1. cubic KNaHgTe [F-43m]: r2SCAN+rVV10 density 5.27 g/cm³, energy above competing phases 98 meV/atom, cohesive energy 2.13 eV/atom
2. tetragonal Ga4BN5 [P-4m2]: r2SCAN meta-GGA density 5.10 g/cm³, energy above competing phases 178 meV/atom, cohesive energy 4.77 eV/atom
3. monoclinic GeSiS3 [P21/c], (100) facet: r2SCAN+rVV10 ionization potential 6.07 eV
4. monoclinic La2NiHfO6 [P21/c], (111) facet: r2SCAN+U surface energy 1.38 J/m2
5. triclinic NaAg3Ru2(SO4)6 [P-1]: r2SCAN+U bulk modulus 45 GPa
6. orthorhombic Lu2Cu2O5 [Pna21]: r2SCAN+U+rVV10 formation energy -2.54 eV/atom
7. wulfenite (lead(II) molybdate), (001) facet: r2SCAN+U surface energy 0.32 J/m2
8. rhombohedral CeGaO3 (cerium gallate) [R-3c]: HSE06 hybrid DFT volume 11.6 Å³/atom
9. spinel ZnSc2Se4: DD-RSH-CAM with spin-orbit coupling calculated excess of the least direct gap over the band gap by DD-RSH-CAM 0.00 eV
10. NiAuPb3 [P21/m]: r2SCAN meta-GGA formation energy 0.01 eV/atom
11. KBa3Ir2Ta2O12 [Pn-3m]: DFT (PBEsol) formation energy -2.37 eV/atom
12. tetragonal Pt2CuGa [P4/mmm]: r2SCAN meta-GGA formation energy -0.51 eV/atom
13. Ti2Fe2Os2AlSb [P-4m2], (112) surface, no spin: r2SCAN meta-GGA surface energy 2.52 J/m2
14. tetragonal ordered Mg0.75Zn0.25O [I4/mmm]: HSE06 hybrid DFT calculated band gap 4.31 eV
15. chalcopyrite CuAlS2 [I-42d]: r2SCAN meta-GGA electronic permittivity by r2SCAN 6.00
16. tetragonal Rb2Cu2HfTe4 [P42/mcm]: DD-r2SCANH with spin-orbit coupling excess of the least direct gap over the band gap by DD-r2SCANH 0.25 eV